Relaxed structures from a DFT study of the etch step (*O)SiCl3 + HCl(g) → *OH + SiCl4(g) (HCl breaking the last Si-O back bond; once the site has reacted with 2 HCl) on amorphous SiO2 with 4.1 OH per nm²

They can include metastable forms, forms that only their symmetry keeps from distorting, and reference structures, such as a clean host or a free molecule. Many lattices were held, and may come from another functional. Learned potentials proposed many of the starting structures, and made any amorphous part.

A slab (4 Cl, 14 H, 59 O and 29 Si atoms), relaxed in r2SCAN+rVV10 with the first 34 atoms held:
106
Lattice="12.0481 0 0 -0.1842 12.0409 0 0 0 27.5" pbc="T T F"
H 6.495 8.504 6
H 1.397 2.37 6.221
H 5.891 4.253 6.189
H 11.44 11.547 6.235
O 0.269 11.591 6.618
O 0.771 2.226 6.933
O 8.161 3.645 7.092
H 10.633 4.226 7.212
Si 6.606 3.958 7.436
Si 6.571 8.685 7.449
Si 0.771 0.764 7.654
O 7.192 10.182 7.743
H 2.94 4.14 7.884
Si 9.444 3.98 8.027
O 5.941 2.668 8.148
O 7.549 7.546 8.092
O 5.076 8.57 8.086
O 2.237 0.405 8.21
O 6.488 5.182 8.481
O 9.145 0.083 8.704
O 11.695 0.874 8.784
O 9.067 5.368 8.81
O 3.884 10.753 8.875
O 9.703 2.679 8.951
Si 7.654 6.183 8.968
Si 7.948 10.878 9
Si 3.326 0.06 9.347
Si 10.2 1.178 9.301
Si 4.285 9.267 9.312
O 8.806 9.659 9.647
O 2.968 8.441 9.835
O 6.863 11.426 10.101
O 5.329 9.28 10.562
O 2.308 11.819 10.685
Si 2.947 4.268 9.349
O 2.973 5.866 9.493
Si 5.347 2.519 9.648
O 4.483 1.149 9.66
O 4.315 3.703 10.002
O 1.713 3.576 10.178
O 7.343 6.469 10.526
Si 2.873 7.021 10.588
O 6.587 2.671 10.675
O 10.264 1.047 10.906
Si 9.265 9.524 11.198
O 1.459 6.796 11.348
O 10.812 9.902 11.396
O 4.173 7.036 11.571
Si 1.287 3.246 11.722
Si 7.146 11.527 11.715
O 11.722 3.07 11.795
O 9.014 8.038 11.754
O 9.038 3.152 11.913
Si 7.686 7.134 11.948
Si 4.988 8.414 11.922
Si 10.371 2.206 12.038
Si 7.52 2.542 11.994
O 7.767 0.961 12.15
O 8.379 10.552 12.066
Si 2.053 0.274 12.15
O 2.044 1.898 12.241
O 0.356 11.789 12.295
O 6.439 8.024 12.502
O 1.706 4.521 12.658
Si 11.639 10.424 12.672
Si 1.221 6.069 12.779
O 5.962 11.165 12.763
O 4.001 9.234 12.898
O 8.003 6.04 13.081
O 0.592 9.223 13.069
O 6.725 3.078 13.296
O 11.73 6.118 13.312
O 2.781 11.597 13.28
O 10.41 1.501 13.49
O 2.018 7.041 13.832
H 7.151 3.699 13.92
O 10.693 10.893 13.921
Si 3.435 10.286 13.99
Si 1.276 8.419 14.307
H 6.551 1.479 14.377
Si 6.093 11.26 14.414
Si 10.87 0.367 14.534
Si 8.199 6.248 14.682
O 6.67 0.69 14.932
Si 11.321 6.483 14.86
O 2.344 9.475 14.913
O 4.635 10.776 14.941
O 9.736 6.689 14.952
O 7.173 10.184 14.999
O 0.276 0.83 15.089
O 7.885 4.736 15.221
H 8.046 10.521 15.24
O 0.043 7.898 15.259
H 7.232 8.239 15.262
O 7.187 7.275 15.379
O 9.783 0.313 15.753
H 0.624 0.422 15.887
O 11.867 5.382 15.908
H 11.448 4.518 15.962
H 7.661 4.601 16.145
H 10.776 8.867 16.331
Cl 9.786 9.253 17.071
Cl 9.595 2.902 17.247
Si 9.681 0.862 17.258
Cl 8.038 0.123 18.144
Cl 11.342 0.371 18.322

A slab (4 Cl, 14 H, 59 O and 29 Si atoms), relaxed in r2SCAN+rVV10 with the first 34 atoms held:
106
Lattice="12.0481 0 0 -0.1842 12.0409 0 0 0 27.5" pbc="T T F"
H 6.495 8.504 6
H 1.397 2.37 6.221
H 5.891 4.253 6.189
H 11.44 11.547 6.235
O 0.269 11.591 6.618
O 0.771 2.226 6.933
O 8.161 3.645 7.092
H 10.633 4.226 7.212
Si 6.606 3.958 7.436
Si 6.571 8.685 7.449
Si 0.771 0.764 7.654
O 7.192 10.182 7.743
H 2.94 4.14 7.884
Si 9.444 3.98 8.027
O 5.941 2.668 8.148
O 7.549 7.546 8.092
O 5.076 8.57 8.086
O 2.237 0.405 8.21
O 6.488 5.182 8.481
O 9.145 0.083 8.704
O 11.695 0.874 8.784
O 9.067 5.368 8.81
O 3.884 10.753 8.875
O 9.703 2.679 8.951
Si 7.654 6.183 8.968
Si 7.948 10.878 9
Si 3.326 0.06 9.347
Si 10.2 1.178 9.301
Si 4.285 9.267 9.312
O 8.806 9.659 9.647
O 2.968 8.441 9.835
O 6.863 11.426 10.101
O 5.329 9.28 10.562
O 2.308 11.819 10.685
Si 2.956 4.26 9.348
O 2.987 5.86 9.486
Si 5.352 2.512 9.648
O 4.483 1.147 9.657
O 4.323 3.699 10.006
O 1.718 3.568 10.169
O 7.349 6.464 10.535
Si 2.884 7.017 10.575
O 6.602 2.653 10.661
O 10.268 1.052 10.906
Si 9.246 9.524 11.204
O 1.463 6.796 11.326
O 10.787 9.914 11.408
O 4.176 7.033 11.567
Si 1.29 3.235 11.712
Si 7.127 11.53 11.718
O 11.725 3.078 11.788
O 9.014 8.032 11.761
O 9.04 3.153 11.921
Si 4.986 8.414 11.922
Si 10.376 2.208 12.042
Si 7.524 2.531 11.99
Si 7.688 7.131 11.961
Si 2.038 0.264 12.147
O 8.331 10.522 12.071
O 7.788 0.954 12.151
O 2.037 1.889 12.239
O 0.341 11.783 12.288
O 6.432 8.013 12.516
O 1.735 4.514 12.639
Si 1.237 6.056 12.745
Si 11.612 10.432 12.687
O 5.908 11.212 12.738
O 3.999 9.223 12.906
O 8.014 6.046 13.107
O 0.556 9.212 13.075
O 6.696 3.08 13.263
O 11.751 6.082 13.288
O 2.753 11.578 13.276
O 10.427 1.504 13.49
O 2.013 7.026 13.822
H 7.118 3.671 13.92
O 10.676 10.9 13.935
Si 3.417 10.28 13.991
Si 1.258 8.408 14.295
H 6.469 1.507 14.354
Si 6.056 11.293 14.398
Si 10.841 0.372 14.557
Si 8.3 6.131 14.695
H 7.123 9.361 14.759
O 6.579 0.731 14.927
Si 11.433 6.362 14.87
O 2.33 9.451 14.908
O 7.211 10.307 14.94
O 4.599 10.792 14.942
O 0.258 0.794 15.123
O 9.852 6.371 15.076
O 7.796 4.665 15.197
O 7.487 7.383 15.342
O 0.045 7.843 15.256
O 9.741 0.372 15.754
O -0.034 5.217 15.85
H 0.545 0.438 15.968
H 8.198 4.218 15.951
H 0.907 5.17 16.031
H 7.979 7.855 16.033
H 10.706 8.723 16.342
Cl 9.739 9.06 17.136
Si 9.544 0.818 17.271
Cl 9.436 2.86 17.41
Cl 7.89 0.012 18.069
Cl 11.175 0.285 18.372

A slab (4 Cl, 14 H, 59 O and 29 Si atoms), relaxed in r2SCAN+rVV10 with the first 34 atoms held:
106
Lattice="12.0481 0 0 -0.1842 12.0409 0 0 0 27.5" pbc="T T F"
H 6.495 8.504 6
H 1.397 2.37 6.221
H 5.891 4.253 6.189
H 11.44 11.547 6.235
O 0.269 11.591 6.618
O 0.771 2.226 6.933
O 8.161 3.645 7.092
H 10.633 4.226 7.212
Si 6.606 3.958 7.436
Si 6.571 8.685 7.449
Si 0.771 0.764 7.654
O 7.192 10.182 7.743
H 2.94 4.14 7.884
Si 9.444 3.98 8.027
O 5.941 2.668 8.148
O 7.549 7.546 8.092
O 5.076 8.57 8.086
O 2.237 0.405 8.21
O 6.488 5.182 8.481
O 9.145 0.083 8.704
O 11.695 0.874 8.784
O 9.067 5.368 8.81
O 3.884 10.753 8.875
O 9.703 2.679 8.951
Si 7.654 6.183 8.968
Si 7.948 10.878 9
Si 3.326 0.06 9.347
Si 10.2 1.178 9.301
Si 4.285 9.267 9.312
O 8.806 9.659 9.647
O 2.968 8.441 9.835
O 6.863 11.426 10.101
O 5.329 9.28 10.562
O 2.308 11.819 10.685
Si 2.954 4.264 9.349
O 2.977 5.864 9.488
Si 5.349 2.515 9.646
O 4.481 1.149 9.657
O 4.322 3.704 10.004
O 1.72 3.575 10.179
O 7.331 6.473 10.524
Si 2.874 7.019 10.58
O 6.597 2.658 10.661
O 10.27 1.047 10.905
Si 9.251 9.523 11.205
O 1.456 6.798 11.337
O 10.792 9.907 11.423
O 4.171 7.033 11.569
Si 1.288 3.24 11.72
Si 7.133 11.53 11.72
O 11.724 3.075 11.784
O 9.004 8.03 11.755
O 9.044 3.151 11.907
Si 7.679 7.129 11.949
Si 4.983 8.414 11.918
Si 10.377 2.205 12.04
Si 7.528 2.536 11.981
O 7.783 0.958 12.149
O 8.342 10.528 12.069
Si 2.048 0.266 12.152
O 2.041 1.893 12.243
O 0.353 11.78 12.298
O 6.423 8.003 12.522
O 1.71 4.521 12.657
Si 11.615 10.435 12.701
Si 1.224 6.069 12.763
O 5.93 11.199 12.756
O 3.998 9.223 12.901
O 7.994 6.016 13.068
O 0.562 9.218 13.093
O 6.713 3.11 13.254
O 11.741 6.116 13.316
O 2.779 11.589 13.278
O 10.427 1.51 13.491
O 2.024 7.033 13.826
H 7.202 3.632 13.923
O 10.68 10.915 13.944
Si 3.436 10.285 13.992
H 6.406 1.548 14.313
Si 1.274 8.416 14.308
Si 6.072 11.321 14.415
Si 10.854 0.388 14.566
Si 8.271 6.14 14.659
O 6.504 0.789 14.909
Si 11.336 6.463 14.867
O 2.351 9.458 14.913
O 4.632 10.758 14.948
O 9.755 6.68 14.97
H 7.269 9.477 15.034
O 7.28 10.44 15.008
O 0.282 0.807 15.108
O 7.999 4.612 15.15
H 6.353 7.067 15.324
O 0.076 7.862 15.284
O 7.298 7.242 15.36
O 9.776 0.418 15.78
H 8.414 4.214 15.926
O 11.689 5.259 15.885
H 0.561 0.467 15.964
H 0.55 4.994 16.041
H 10.812 8.845 16.453
Cl 9.851 9.181 17.242
Si 9.606 0.844 17.308
Cl 9.471 2.886 17.471
Cl 7.974 0.022 18.129
Cl 11.272 0.353 18.374

A slab (4 Cl, 14 H, 59 O and 29 Si atoms), relaxed in r2SCAN+rVV10 with the first 34 atoms held:
106
Lattice="12.0481 0 0 -0.1842 12.0409 0 0 0 27.5" pbc="T T F"
H 6.495 8.504 6
H 1.397 2.37 6.221
H 5.891 4.253 6.189
H 11.44 11.547 6.235
O 0.269 11.591 6.618
O 0.771 2.226 6.933
O 8.161 3.645 7.092
H 10.633 4.226 7.212
Si 6.606 3.958 7.436
Si 6.571 8.685 7.449
Si 0.771 0.764 7.654
O 7.192 10.182 7.743
H 2.94 4.14 7.884
Si 9.444 3.98 8.027
O 5.941 2.668 8.148
O 7.549 7.546 8.092
O 5.076 8.57 8.086
O 2.237 0.405 8.21
O 6.488 5.182 8.481
O 9.145 0.083 8.704
O 11.695 0.874 8.784
O 9.067 5.368 8.81
O 3.884 10.753 8.875
O 9.703 2.679 8.951
Si 7.654 6.183 8.968
Si 7.948 10.878 9
Si 3.326 0.06 9.347
Si 10.2 1.178 9.301
Si 4.285 9.267 9.312
O 8.806 9.659 9.647
O 2.968 8.441 9.835
O 6.863 11.426 10.101
O 5.329 9.28 10.562
O 2.308 11.819 10.685
Si 2.942 4.269 9.352
O 2.968 5.867 9.495
Si 5.346 2.52 9.649
O 4.483 1.149 9.66
O 4.311 3.703 10.001
O 1.709 3.583 10.191
O 7.344 6.471 10.525
Si 2.871 7.022 10.592
O 6.582 2.677 10.682
O 10.267 1.043 10.906
Si 9.272 9.524 11.195
O 1.459 6.795 11.356
O 10.825 9.89 11.377
O 4.174 7.037 11.571
Si 1.283 3.248 11.734
Si 7.151 11.53 11.711
O 11.722 3.055 11.816
O 9.015 8.041 11.754
O 9.044 3.147 11.915
Si 7.689 7.133 11.949
Si 4.992 8.412 11.92
Si 10.369 2.192 12.049
Si 7.523 2.545 11.996
O 7.77 0.964 12.146
O 8.389 10.559 12.063
Si 2.059 0.275 12.152
O 2.047 1.9 12.247
O 0.365 11.781 12.307
O 6.442 8.024 12.502
O 1.691 4.525 12.677
Si 11.658 10.401 12.654
Si 1.22 6.08 12.793
O 5.961 11.172 12.752
O 4.008 9.237 12.895
O 0.623 9.21 13.049
O 8.008 6.038 13.078
O 6.744 3.088 13.305
O 2.796 11.608 13.281
O 11.741 6.141 13.354
O 10.393 1.467 13.496
O 2.043 7.039 13.84
H 7.209 3.675 13.934
O 10.692 10.845 13.895
Si 3.449 10.293 13.986
Si 1.296 8.425 14.31
H 6.542 1.493 14.365
Si 6.098 11.269 14.401
Si 10.82 0.308 14.524
Si 8.231 6.247 14.677
O 6.665 0.702 14.917
Si 11.294 6.562 14.884
O 9.719 6.844 14.936
O 2.359 9.488 14.911
O 4.65 10.775 14.941
O 7.191 10.199 14.973
H 8.085 10.548 15.08
O 0.185 0.779 15.17
O 8.042 4.711 15.193
H 7.17 8.17 15.245
O 0.088 7.924 15.278
O 7.149 7.208 15.374
O 9.669 0.173 15.688
H 0.603 0.219 15.83
O 11.569 5.368 15.944
H 8.195 4.467 16.11
H 0.414 5.044 16.079
Si 9.541 0.617 17.228
Cl 9.617 2.633 17.412
Cl 7.674 11.911 18.026
Cl 10.952 11.901 18.267
H 9.97 9.894 19.475
Cl 9.702 8.871 20.199

A slab (4 Cl, 14 H, 59 O and 29 Si atoms), relaxed in r2SCAN+rVV10 with the first 34 atoms held:
106
Lattice="12.0481 0 0 -0.1842 12.0409 0 0 0 27.5" pbc="T T F"
H 6.495 8.504 6
H 1.397 2.37 6.221
H 5.891 4.253 6.189
H 11.44 11.547 6.235
O 0.269 11.591 6.618
O 0.771 2.226 6.933
O 8.161 3.645 7.092
H 10.633 4.226 7.212
Si 6.606 3.958 7.436
Si 6.571 8.685 7.449
Si 0.771 0.764 7.654
O 7.192 10.182 7.743
H 2.94 4.14 7.884
Si 9.444 3.98 8.027
O 5.941 2.668 8.148
O 7.549 7.546 8.092
O 5.076 8.57 8.086
O 2.237 0.405 8.21
O 6.488 5.182 8.481
O 9.145 0.083 8.704
O 11.695 0.874 8.784
O 9.067 5.368 8.81
O 3.884 10.753 8.875
O 9.703 2.679 8.951
Si 7.654 6.183 8.968
Si 7.948 10.878 9
Si 3.326 0.06 9.347
Si 10.2 1.178 9.301
Si 4.285 9.267 9.312
O 8.806 9.659 9.647
O 2.968 8.441 9.835
O 6.863 11.426 10.101
O 5.329 9.28 10.562
O 2.308 11.819 10.685
Si 2.948 4.269 9.348
O 2.971 5.868 9.486
Si 5.347 2.52 9.65
O 4.482 1.15 9.659
O 4.317 3.707 10
O 1.717 3.578 10.18
O 7.343 6.467 10.526
Si 2.87 7.02 10.584
O 6.578 2.671 10.69
O 10.27 1.045 10.908
Si 9.264 9.527 11.199
O 1.453 6.794 11.342
O 10.805 9.919 11.411
O 4.172 7.031 11.565
Si 1.287 3.247 11.722
O 9.015 8.039 11.75
Si 7.142 11.529 11.709
O 11.723 3.074 11.788
O 9.042 3.15 11.899
Si 7.69 7.131 11.948
Si 4.989 8.407 11.917
Si 10.375 2.207 12.039
Si 7.526 2.539 11.999
O 7.776 0.957 12.148
O 8.364 10.543 12.07
Si 2.057 0.272 12.154
O 2.044 1.899 12.241
O 0.363 11.788 12.328
O 6.437 8.013 12.504
O 1.695 4.525 12.664
Si 11.616 10.44 12.701
O 5.942 11.168 12.735
Si 1.221 6.076 12.778
O 4 9.23 12.888
O 8.021 6.042 13.079
O 0.559 9.228 13.103
O 6.765 3.076 13.32
O 11.736 6.141 13.332
O 2.8 11.603 13.278
O 10.421 1.526 13.501
O 2.035 7.052 13.813
H 7.245 3.666 13.935
O 10.64 10.914 13.925
Si 3.447 10.287 13.984
Si 1.299 8.425 14.306
H 6.596 1.424 14.413
Si 6.105 11.206 14.384
Si 10.804 0.381 14.571
Si 8.262 6.237 14.675
O 6.729 0.61 14.926
Si 11.313 6.536 14.87
O 9.744 6.863 14.917
O 2.362 9.479 14.908
O 7.173 10.087 14.909
H 8.095 10.371 14.935
O 4.654 10.749 14.938
O 0.191 0.8 15.194
O 8.16 4.686 15.173
O 0.106 7.897 15.303
H 7.132 8.109 15.271
O 7.169 7.149 15.415
O 9.637 0.351 15.709
H 11.532 4.478 15.766
H 0.514 0.255 15.923
O 11.757 5.397 15.926
H 8.128 4.453 16.106
H 11.821 9.16 16.589
Si 9.213 0.722 17.212
Cl 7.933 2.303 17.3
Cl 11.769 10.204 17.363
Cl 8.113 11.181 18.056
Cl 10.841 1.27 18.296

A slab (4 Cl, 14 H, 59 O and 29 Si atoms), relaxed in r2SCAN+rVV10 with the first 34 atoms held:
106
Lattice="12.0481 0 0 -0.1842 12.0409 0 0 0 27.5" pbc="T T F"
H 6.495 8.504 6
H 1.397 2.37 6.221
H 5.891 4.253 6.189
H 11.44 11.547 6.235
O 0.269 11.591 6.618
O 0.771 2.226 6.933
O 8.161 3.645 7.092
H 10.633 4.226 7.212
Si 6.606 3.958 7.436
Si 6.571 8.685 7.449
Si 0.771 0.764 7.654
O 7.192 10.182 7.743
H 2.94 4.14 7.884
Si 9.444 3.98 8.027
O 5.941 2.668 8.148
O 7.549 7.546 8.092
O 5.076 8.57 8.086
O 2.237 0.405 8.21
O 6.488 5.182 8.481
O 9.145 0.083 8.704
O 11.695 0.874 8.784
O 9.067 5.368 8.81
O 3.884 10.753 8.875
O 9.703 2.679 8.951
Si 7.654 6.183 8.968
Si 7.948 10.878 9
Si 3.326 0.06 9.347
Si 10.2 1.178 9.301
Si 4.285 9.267 9.312
O 8.806 9.659 9.647
O 2.968 8.441 9.835
O 6.863 11.426 10.101
O 5.329 9.28 10.562
O 2.308 11.819 10.685
Si 2.95 4.266 9.349
O 2.978 5.865 9.49
Si 5.349 2.517 9.649
O 4.482 1.148 9.659
O 4.317 3.702 10.003
O 1.715 3.579 10.18
O 7.339 6.472 10.524
Si 2.879 7.02 10.583
O 6.587 2.667 10.677
O 10.266 1.047 10.906
Si 9.261 9.519 11.199
O 1.461 6.799 11.34
O 10.806 9.902 11.398
O 4.176 7.035 11.57
Si 1.284 3.243 11.721
Si 7.144 11.522 11.715
O 11.721 3.071 11.791
O 9.013 8.032 11.754
O 9.037 3.147 11.915
Si 4.99 8.413 11.922
Si 10.371 2.205 12.04
Si 7.519 2.534 11.998
Si 7.683 7.129 11.951
O 7.772 0.954 12.148
O 8.372 10.542 12.068
Si 2.05 0.271 12.15
O 2.04 1.897 12.242
O 0.353 11.787 12.296
O 6.438 8.023 12.506
O 1.703 4.522 12.66
Si 11.632 10.425 12.674
Si 1.22 6.071 12.765
O 5.956 11.161 12.761
O 3.996 9.229 12.896
O 7.998 6.03 13.075
O 0.586 9.22 13.066
O 6.725 3.065 13.3
O 11.731 6.123 13.301
O 2.777 11.594 13.28
O 10.419 1.497 13.49
O 2.013 7.031 13.835
H 7.177 3.653 13.942
O 10.687 10.892 13.923
Si 3.432 10.284 13.988
Si 1.271 8.418 14.301
H 6.545 1.466 14.378
Si 6.091 11.248 14.413
Si 10.865 0.366 14.542
Si 8.216 6.186 14.68
Si 11.315 6.473 14.849
O 6.674 0.677 14.931
O 2.342 9.467 14.91
O 4.63 10.773 14.94
O 9.738 6.679 14.96
O 7.16 10.16 14.991
O 0.274 0.805 15.108
O 7.949 4.654 15.167
H 8.036 10.484 15.235
O 0.045 7.889 15.257
H 7.217 8.145 15.27
O 7.181 7.182 15.392
O 9.767 0.32 15.753
H 0.593 0.407 15.923
O 11.707 5.289 15.877
H 8.243 4.321 16.02
H 0.579 5.067 16.037
H 10.734 8.86 16.318
Cl 9.738 9.218 17.061
Si 9.652 0.819 17.275
Cl 9.611 2.856 17.363
Cl 7.993 0.06 18.116
Cl 11.299 0.264 18.335

A slab (4 Cl, 14 H, 59 O and 29 Si atoms), relaxed in r2SCAN+rVV10 with the first 34 atoms held:
106
Lattice="12.0481 0 0 -0.1842 12.0409 0 0 0 27.5" pbc="T T F"
H 6.495 8.504 6
H 1.397 2.37 6.221
H 5.891 4.253 6.189
H 11.44 11.547 6.235
O 0.269 11.591 6.618
O 0.771 2.226 6.933
O 8.161 3.645 7.092
H 10.633 4.226 7.212
Si 6.606 3.958 7.436
Si 6.571 8.685 7.449
Si 0.771 0.764 7.654
O 7.192 10.182 7.743
H 2.94 4.14 7.884
Si 9.444 3.98 8.027
O 5.941 2.668 8.148
O 7.549 7.546 8.092
O 5.076 8.57 8.086
O 2.237 0.405 8.21
O 6.488 5.182 8.481
O 9.145 0.083 8.704
O 11.695 0.874 8.784
O 9.067 5.368 8.81
O 3.884 10.753 8.875
O 9.703 2.679 8.951
Si 7.654 6.183 8.968
Si 7.948 10.878 9
Si 3.326 0.06 9.347
Si 10.2 1.178 9.301
Si 4.285 9.267 9.312
O 8.806 9.659 9.647
O 2.968 8.441 9.835
O 6.863 11.426 10.101
O 5.329 9.28 10.562
O 2.308 11.819 10.685
Si 2.957 4.261 9.346
O 2.986 5.86 9.483
Si 5.351 2.513 9.647
O 4.482 1.147 9.657
O 4.324 3.701 10.006
O 1.72 3.56 10.162
O 7.351 6.462 10.536
Si 2.88 7.016 10.575
O 6.603 2.653 10.659
O 10.271 1.055 10.907
Si 9.243 9.526 11.205
O 1.46 6.788 11.324
O 10.782 9.919 11.415
O 4.174 7.033 11.565
Si 1.295 3.235 11.707
Si 7.125 11.535 11.718
O 11.728 3.085 11.787
O 9.014 8.034 11.76
O 9.04 3.16 11.914
Si 4.984 8.412 11.921
Si 10.377 2.218 12.035
Si 7.525 2.536 11.987
Si 7.689 7.132 11.961
Si 2.038 0.262 12.147
O 8.326 10.523 12.072
O 7.792 0.959 12.15
O 2.035 1.886 12.238
O 0.342 11.778 12.287
O 6.43 8.009 12.516
O 1.751 4.51 12.63
Si 1.25 6.049 12.75
Si 11.61 10.432 12.693
O 5.903 11.225 12.738
O 4 9.225 12.905
O 8.027 6.054 13.11
O 0.538 9.208 13.097
O 6.696 3.087 13.257
O 11.762 6.055 13.297
O 2.748 11.576 13.279
O 10.424 1.527 13.492
O 2.023 7.039 13.803
H 7.095 3.7 13.908
O 10.682 10.916 13.944
Si 3.415 10.276 13.993
H 6.442 1.535 14.342
Si 1.259 8.397 14.304
Si 6.046 11.317 14.398
Si 10.851 0.39 14.549
Si 8.309 6.158 14.698
H 7.144 9.406 14.781
O 6.544 0.762 14.921
Si 11.459 6.329 14.883
O 2.325 9.452 14.91
O 7.218 10.357 14.95
O 4.597 10.794 14.942
O 0.265 0.846 15.103
O 9.872 6.298 15.09
O 7.714 4.73 15.216
O 7.571 7.465 15.323
O 0.049 7.815 15.266
O 9.768 0.396 15.764
H 0.64 0.385 15.859
H 11.905 4.366 15.895
O 0.155 5.279 15.857
H 8.042 4.314 16.02
H 8.096 7.932 15.994
H 10.792 8.701 16.353
Cl 9.819 9.095 17.119
Cl 9.684 3.009 17.23
Si 9.627 0.948 17.252
Cl 7.914 0.342 18.094
Cl 11.21 0.373 18.389

A slab (4 Cl, 14 H, 59 O and 29 Si atoms), relaxed in r2SCAN+rVV10 with the first 34 atoms held:
106
Lattice="12.0481 0 0 -0.1842 12.0409 0 0 0 27.5" pbc="T T F"
H 6.495 8.504 6
H 1.397 2.37 6.221
H 5.891 4.253 6.189
H 11.44 11.547 6.235
O 0.269 11.591 6.618
O 0.771 2.226 6.933
O 8.161 3.645 7.092
H 10.633 4.226 7.212
Si 6.606 3.958 7.436
Si 6.571 8.685 7.449
Si 0.771 0.764 7.654
O 7.192 10.182 7.743
H 2.94 4.14 7.884
Si 9.444 3.98 8.027
O 5.941 2.668 8.148
O 7.549 7.546 8.092
O 5.076 8.57 8.086
O 2.237 0.405 8.21
O 6.488 5.182 8.481
O 9.145 0.083 8.704
O 11.695 0.874 8.784
O 9.067 5.368 8.81
O 3.884 10.753 8.875
O 9.703 2.679 8.951
Si 7.654 6.183 8.968
Si 7.948 10.878 9
Si 3.326 0.06 9.347
Si 10.2 1.178 9.301
Si 4.285 9.267 9.312
O 8.806 9.659 9.647
O 2.968 8.441 9.835
O 6.863 11.426 10.101
O 5.329 9.28 10.562
O 2.308 11.819 10.685
Si 2.942 4.269 9.352
O 2.966 5.867 9.497
Si 5.346 2.521 9.649
O 4.483 1.149 9.66
O 4.312 3.704 10.001
O 1.71 3.581 10.19
O 7.343 6.471 10.525
Si 2.87 7.023 10.593
O 6.583 2.678 10.681
O 10.267 1.043 10.906
Si 9.271 9.524 11.196
O 1.458 6.797 11.359
O 10.824 9.89 11.378
O 4.173 7.038 11.572
Si 1.284 3.247 11.733
Si 7.151 11.531 11.71
O 11.723 3.055 11.815
O 9.014 8.041 11.755
O 9.045 3.147 11.915
Si 7.687 7.134 11.948
Si 4.991 8.413 11.921
Si 10.37 2.192 12.048
Si 7.524 2.546 11.995
O 7.77 0.965 12.145
O 8.389 10.56 12.063
Si 2.059 0.275 12.152
O 2.047 1.9 12.247
O 0.365 11.781 12.307
O 6.441 8.026 12.503
O 1.694 4.524 12.675
Si 11.658 10.401 12.654
Si 1.222 6.079 12.795
O 5.96 11.173 12.75
O 4.006 9.238 12.895
O 0.624 9.21 13.048
O 8.002 6.038 13.078
O 6.744 3.089 13.303
O 2.796 11.609 13.281
O 11.743 6.138 13.358
O 10.394 1.466 13.494
O 2.044 7.04 13.841
H 7.209 3.677 13.932
O 10.693 10.845 13.895
Si 3.448 10.294 13.987
Si 1.296 8.426 14.31
H 6.541 1.494 14.363
Si 6.097 11.27 14.4
Si 10.821 0.308 14.523
Si 8.228 6.248 14.676
O 6.664 0.703 14.916
Si 11.293 6.565 14.884
O 9.718 6.844 14.924
O 2.359 9.489 14.912
O 4.649 10.775 14.94
O 7.19 10.2 14.973
H 8.084 10.549 15.077
O 0.184 0.779 15.171
O 8.04 4.712 15.196
H 7.168 8.171 15.245
O 0.087 7.927 15.277
O 7.151 7.209 15.38
O 9.668 0.171 15.685
H 0.59 0.234 15.85
O 11.564 5.379 15.955
H 8.17 4.478 16.118
H 0.415 5.103 16.146
Si 9.538 0.619 17.224
Cl 9.625 2.634 17.405
Cl 7.668 11.92 18.021
Cl 10.945 11.896 18.266
H 9.981 9.882 19.469
Cl 9.692 8.886 20.222
